Calculated properties

DFT-PBE gives the baddeleyite-type HfO2 (001) surface (7.8 Å thin film) (remark: doubtful: it includes the strain energy of another functional's geometry) a surface energy of 1.45 J/m2.

LAK gives MoAsF [R3m] a calculated band gap of 1.42 eV.